{"formula": "monoclinic In2GaAlN4", "sg": "#8", "xc": "DFT-PBE", "mean atomic volume [Å^3/atom]": 13}
{"formula": "orthorhombic PbSi3C2Ge2", "sg": "#25", "xc": "PET-MAD-S 1.6 (machine-learned potential)", "mean atomic volume [Å^3/atom]": 18}
{"formula": "cubic Tl3TaSe4", "sg": "#217", "xc": "RPBE", "mean atomic volume [Å^3/atom]": 36}
{"formula": "HfZrTiN3", "sg": "Imm2", "case": "-3% biaxial strain in the (001) plane", "xc": "PET-OMAD-S (machine-learned potential)", "mean atomic volume [Å^3/atom]": 10}
{"formula": "orthorhombic InGa5PSb5", "sg": "#25", "xc": "DFT-PBEsol", "mean atomic volume [Å^3/atom]": 28}
{"formula": "B2 CoAl", "case": "-2% (001) biaxial strain", "xc": "DFT-PBE", "mean atomic volume [Å^3/atom]": 11}
{"formula": "tetragonal Ba3TiO5", "sg": "#140", "case": "+1% (110) biaxial strain", "xc": "DFT-PBE", "mean atomic volume [Å^3/atom]": 19}
{"formula": "trigonal Mo3SnS5Se3", "sg": "#156", "case": "[11-20] axis strained uniaxially by -1%", "xc": "PBE+D3(BJ)", "mean atomic volume [Å^3/atom]": 19}